Compound & System & Functional & Result \\
\hline
gaseous (tert-butylimido)tris(diethylamido)niobium (Nb(NtBu)(NEt2)3) & C atom (bonded to 3 H and C; the higher in binding energy of 2 such; one of 6 alike), free gas-phase molecule & r2SCAN on r2SCAN+rVV10 geometries & net Bader charge of the carbon atom in the ground state 0.08 e; Bader charge on C in the core-hole state, including the charge of the hole -1.09 e; peak-to-peak variation of the initial-state carbon 1s shift among like atoms 0.22 eV \\
alpha-alumina & In-for-Al substitution, defect charge +1, electron spin 1/2, point symmetry ~C1 & HSE & net spin magnetization summed over all Al sites -0.02 electrons; net spin magnetization summed over all In sites 0.00 electrons; net spin magnetization summed over all O sites 1.02 electrons \\